## Ti2NiSb (No. 11)
r2SCAN results
Ti 3d partial density of states at the Fermi level per eV per Ti atom: 1.23
Ni 3d partial density of states at the Fermi level per eV per Ni atom: 0.57
Sb 5s partial density of states at the Fermi level per eV per Sb atom: 0.007
Sb 5p partial density of states at the Fermi level per eV per Sb atom: 0.10

## Sc2AuZn (P4/mmm)
r2SCAN results
Sc 3d partial density of states at the Fermi level per eV per Sc atom: 0.75
Au 5d partial density of states at the Fermi level per eV per Au atom: 0.072
Zn 3d partial density of states at the Fermi level per eV per Zn atom: 0.013

## Zr5SbP2 (I4/mcm)
r2SCAN results
Zr 4d partial density of states at the Fermi level per eV per Zr atom: 0.60
Sb 5s partial density of states at the Fermi level per eV per Sb atom: 0.010
Sb 5p partial density of states at the Fermi level per eV per Sb atom: 0.049
P 3p partial density of states at the Fermi level per eV per P atom: 0.095

## La2Mn2Cu15 (No. 166)
r2SCAN results
La 5d partial density of states at the Fermi level per eV per La atom: 1.30
La 4f partial density of states at the Fermi level per eV per La atom: 0.079
Mn 3d partial density of states at the Fermi level per eV per Mn atom: 0.52
Cu 3d partial density of states at the Fermi level per eV per Cu atom: 0.13

## Ca3LaTe4 (No. 139)
r²SCAN+rVV10 results
Ca 3d partial density of states at the Fermi level per eV per Ca atom: 0.28
La 5d partial density of states at the Fermi level per eV per La atom: 1.04
La 4f partial density of states at the Fermi level per eV per La atom: 0.13
Te 5s partial density of states at the Fermi level per eV per Te atom: 0.001
Te 5p partial density of states at the Fermi level per eV per Te atom: 0.033

## Sr3Ni4Ga2 (C2/m)
r2SCAN results
Sr 4d partial density of states at the Fermi level per eV per Sr atom: 0.35
Ni 3d partial density of states at the Fermi level per eV per Ni atom: 0.49
Ga 4s partial density of states at the Fermi level per eV per Ga atom: 0.045
Ga 4p partial density of states at the Fermi level per eV per Ga atom: 0.64

## MgTiAuZn (No. 216)
r2SCAN results
Ti 3d partial density of states at the Fermi level per eV per Ti atom: 1.36
Au 5d partial density of states at the Fermi level per eV per Au atom: 0.13
Zn 3d partial density of states at the Fermi level per eV per Zn atom: 0.009

## Y4Cu5As8 (Amm2)
r2SCAN results
Y 4d partial density of states at the Fermi level per eV per Y atom: 0.089
Cu 3d partial density of states at the Fermi level per eV per Cu atom: 0.063
As 4s partial density of states at the Fermi level per eV per As atom: 0.015
As 4p partial density of states at the Fermi level per eV per As atom: 0.17

## Hf2Ni2Ga (No. 65)
r2SCAN results
Hf 5d partial density of states at the Fermi level per eV per Hf atom: 0.78
Ni 3d partial density of states at the Fermi level per eV per Ni atom: 0.33
Ga 4s partial density of states at the Fermi level per eV per Ga atom: 0.035
Ga 4p partial density of states at the Fermi level per eV per Ga atom: 0.38

## ZrPd4As2 (No. 136)
r2SCAN results
Zr 4d partial density of states at the Fermi level per eV per Zr atom: 1.77
Pd 4d partial density of states at the Fermi level per eV per Pd atom: 0.53
As 4s partial density of states at the Fermi level per eV per As atom: 0.058
As 4p partial density of states at the Fermi level per eV per As atom: 0.46

## HgGeSb2 (No. 122)
r²SCAN+rVV10 results
Hg 5d partial density of states at the Fermi level per eV per Hg atom: 0.003
Ge 4s partial density of states at the Fermi level per eV per Ge atom: 0.006
Ge 4p partial density of states at the Fermi level per eV per Ge atom: 0.009
Sb 5s partial density of states at the Fermi level per eV per Sb atom: 0.002
Sb 5p partial density of states at the Fermi level per eV per Sb atom: 0.031

## Ni2FePdO6 (No. 146)
r²SCAN+U results
Ni 3d partial density of states at the Fermi level per eV per Ni atom: 0.20
Fe 3d partial density of states at the Fermi level per eV per Fe atom: 0.069
Pd 4d partial density of states at the Fermi level per eV per Pd atom: 0.23
O 2p partial density of states at the Fermi level per eV per O atom: 0.22

## BiFe6O2(PO4)6 (No. 6)
r²SCAN+U results
Bi 6s partial density of states at the Fermi level per eV per Bi atom: 0.005
Bi 6p partial density of states at the Fermi level per eV per Bi atom: 0.010
Fe 3d partial density of states at the Fermi level per eV per Fe atom: 0.13
P 3p partial density of states at the Fermi level per eV per P atom: 0.004
O 2p partial density of states at the Fermi level per eV per O atom: 0.21

## ordered SnTe0.75Se0.25 (No. 13)
r²SCAN+rVV10 results
Sn 5s partial density of states at the Fermi level per eV per Sn atom: 0.00
Sn 5p partial density of states at the Fermi level per eV per Sn atom: 0.005
Te 5s partial density of states at the Fermi level per eV per Te atom: 0.001
Te 5p partial density of states at the Fermi level per eV per Te atom: 0.001
Se 4p partial density of states at the Fermi level per eV per Se atom: 0.001

## HfNbCAs (No. 164)
r2SCAN results
Hf 5d partial density of states at the Fermi level per eV per Hf atom: 0.28
Nb 4d partial density of states at the Fermi level per eV per Nb atom: 0.23
C 2p partial density of states at the Fermi level per eV per C atom: 0.036
As 4s partial density of states at the Fermi level per eV per As atom: 0.006
As 4p partial density of states at the Fermi level per eV per As atom: 0.092

## La4PdCu3 (Pmm2)
r2SCAN results
La 5d partial density of states at the Fermi level per eV per La atom: 1.14
La 4f partial density of states at the Fermi level per eV per La atom: 0.11
Pd 4d partial density of states at the Fermi level per eV per Pd atom: 0.13
Cu 3d partial density of states at the Fermi level per eV per Cu atom: 0.076

## BaAgGa2 (No. 166)
r2SCAN results
Ba 5d partial density of states at the Fermi level per eV per Ba atom: 0.75
Ag 4d partial density of states at the Fermi level per eV per Ag atom: 0.089
Ga 4s partial density of states at the Fermi level per eV per Ga atom: 0.066
Ga 4p partial density of states at the Fermi level per eV per Ga atom: 0.75

## Sc3Fe4Ge2Si2 (No. 71)
r2SCAN results
Sc 3d partial density of states at the Fermi level per eV per Sc atom: 0.70
Fe 3d partial density of states at the Fermi level per eV per Fe atom: 0.88
Ge 4s partial density of states at the Fermi level per eV per Ge atom: 0.011
Ge 4p partial density of states at the Fermi level per eV per Ge atom: 0.15
Si 3p partial density of states at the Fermi level per eV per Si atom: 0.17

## Pd5Te (C2/m)
r2SCAN results
Pd 4d partial density of states at the Fermi level per eV per Pd atom: 0.59
Te 5s partial density of states at the Fermi level per eV per Te atom: 0.082
Te 5p partial density of states at the Fermi level per eV per Te atom: 0.53

## BaRhPuS3 (No. 63)
r2SCAN results
Ba 5d partial density of states at the Fermi level per eV per Ba atom: 0.067
Rh 4d partial density of states at the Fermi level per eV per Rh atom: 0.65
Pu 6d partial density of states at the Fermi level per eV per Pu atom: 0.10
Pu 5f partial density of states at the Fermi level per eV per Pu atom: 0.29
S 3p partial density of states at the Fermi level per eV per S atom: 0.13

## Ce2SbO2 (No. 139)
r2SCAN results
Ce 5d partial density of states at the Fermi level per eV per Ce atom: 0.15
Ce 4f partial density of states at the Fermi level per eV per Ce atom: 2.80
Sb 5s partial density of states at the Fermi level per eV per Sb atom: 0.009
Sb 5p partial density of states at the Fermi level per eV per Sb atom: 0.71
O 2p partial density of states at the Fermi level per eV per O atom: 0.042

## RbGdAgTe3 (No. 63)
r²SCAN+rVV10 results
Ag 4d partial density of states at the Fermi level per eV per Ag atom: 0.30
Gd 5d partial density of states at the Fermi level per eV per Gd atom: 0.17
Gd 4f partial density of states at the Fermi level per eV per Gd atom: 0.053
Te 5s partial density of states at the Fermi level per eV per Te atom: 0.004
Te 5p partial density of states at the Fermi level per eV per Te atom: 1.03

## Zr5Ru6Zn (No. 71)
r2SCAN results
Zr 4d partial density of states at the Fermi level per eV per Zr atom: 0.26
Ru 4d partial density of states at the Fermi level per eV per Ru atom: 0.30
Zn 3d partial density of states at the Fermi level per eV per Zn atom: 0.013

## Hf10Ga6C (No. 162)
r2SCAN results
Hf 5d partial density of states at the Fermi level per eV per Hf atom: 0.91
Ga 4s partial density of states at the Fermi level per eV per Ga atom: 0.008
Ga 4p partial density of states at the Fermi level per eV per Ga atom: 0.16
C 2p partial density of states at the Fermi level per eV per C atom: 0.13